Computed values

We ran DFT (r2SCAN) on the (11-20) surface plane of Sb3SnZr5 [P6_3/mcm] and found that its surface energy γ is 1.11 J/m².
We ran RPBE on the (001) surface of ScSe2S [P21/m] and found that its RPBE-calculated hydrogen adsorption energy ΔE_H* is 0.42 eV.
When pyrochlore lanthanum stannate is calculated with a search for surface states (r²SCAN) (remark: a learned potential puts a cut that couldn't be used 0.37 J/m² lower), the calculated band gap narrowing due to unoccupied surface states is 0.66 eV, the calculated extent of occupied surface states into the band gap is 1.36 eV and the calculated part of the energy gap Eg taken up by surface states is 2.02 eV.
We ran DFT (r2SCAN) on Br3Ca3N [P2_1/m] and found that its bulk modulus B0 is 31 GPa.